DFT results

| compound | symmetry | system | functional | remark | ⟨ε_∞⟩ | static refractive index n(0) averaged over directions |
|---|---|---|---|---|---|---|
| Al4NP2As | Pmm2 | +1% uniaxial deformation along [001] | r2SCAN+D3(BJ)-ATM | doubtful | 7.695 | 2.774 |